First-principles data

Compound; Space group; Case; Functional; Remark; Result
monoclinic BaSe2O5; C2/c, monoclinic; 2D slab, 1L; DFT (LDA); doubtful: it includes the strain energy of another functional's geometry; ΔH_f -1.69 eV per atom
triclinic Sc2Ti2N3; P-1, triclinic; -; r2SCAN+D3(BJ)-ATM; -; electronic density of states near the Fermi level (within about 0.4 eV) 0.394 states/eV per atom